Simulation summary

r2SCAN with HSE06 band edges gives a crystalline Ti3TaN4 electrode on a-Al2O3 (remark: a learned potential made the glass; doubtful) a Schottky barrier Φp of 4.939 eV.
r2SCAN+rVV10 with HSE06 band edges gives hexagonal InGaO3 (0001) with a hexagonal WSe2 (0001) overlayer a valence band offset Ev(WSe2) − Ev(InGaO3) of 2.67 eV and a conduction band offset Ec(WSe2) − Ec(InGaO3) of 0.79 eV.
r2SCAN+rVV10 predicts that cubic MgSe (100) grown on rhombohedral CdCN2 (01-12) has a work of separation per unit area of 0.58 J/m2, a shortest interatomic distance across the interface of 2.23 Å and an interface dipole potential step ΔV of 1.02 eV.
r2SCAN gives a ZrNi2Si2/AlN (10-10) stack a γ_int of 2.39 J/m2.
r2SCAN+rVV10 predicts that orthorhombic ScSi (001) grown on orthorhombic YAlO3 (001) (remark: this method failed a lab check: work of separation) has a work of separation per unit area of 1.60 J/m2.
r2SCAN with HSE06 band edges predicts that a Tm/CdS (0001) stack (remark: this method failed a lab check: a barrier's change between two contacts on one III–V crystal; this method failed a lab check: a barrier's change between two nitrides or other such compounds on Si or Ge; 4f levels left out) has a Schottky barrier Φn of 0.13 eV and a Schottky barrier Φp of 2.03 eV.
r2SCAN+rVV10 with HSE06 band edges gives tetragonal InGaP2 (112) [zincblende (110)] with a rhombohedral MoS2 (0001) overlayer a valence band offset Ev(MoS2) − Ev(InGaP2) of -0.18 eV and a conduction band offset Ec(MoS2) − Ec(InGaP2) of -0.55 eV.
r2SCAN+rVV10 with HSE06 band edges gives P-3m1 CaZn2P2(0001) on P-3m1 HfS2(0001) a valence band offset Ev(CaZn2P2) − Ev(HfS2) of 1.51 eV and a conduction band offset Ec(CaZn2P2) − Ec(HfS2) of 1.16 eV.